Simulation summary

| Compound | Symmetry | Case | Functional | Remark | Result |
|---|---|---|---|---|---|
| Pt4Se3S5 | - | sheet | SevenNet-l3i5 (machine-learned potential) | doubtful: the cell and its end members may not have kept one structure | enthalpy of mixing from the two-dimensional end members PtS2 and PtSe2 of the same structure type 4.521 meV per atom |
| rock-salt CTa(001) surface | - | 8.9 Å thick | DFT (r2SCAN) | - | average DOS within approximately ±0.2 eV of the Fermi level 0.273 states/eV per atom |
| BCWZr | R3m, rhombohedral | neutral W(Zr) defect, supercell of 28 atoms | DFT (PBE) | - | average displacement of first-nearest-neighbor atoms away from the defect site -0.066 angstrom; greatest distance moved by any host atom 0.087 angstrom |
| Li2Ag | R3m | (11-20) surface, 7.4 Å film | DFT (PBE) | - | work function 2.85 eV |
| TiPdSi2 | Pmn21 | (100) surface, 5.9 Å film | DFT (PBE) | - | average DOS within approximately ±0.2 eV of the Fermi level 0.680 states/eV per atom |
| Ag2BrCl4Cu3 | R3m, rhombohedral | - | PET-OMat-S (machine-learned potential) | - | softest optical mode frequency at q = 0 (negative if unstable) 18.02 cm^-1 |
| Co2CuNaO4 | P-1, triclinic | - | DFT (r2SCAN) | doubtful | conduction-band effective mass 0.95 m0 |
| BiNb6Sb | Pm-3, cubic | - | DFT (r2SCAN) | - | average DOS within approximately ±0.4 eV of the Fermi level 0.514 states/eV per atom |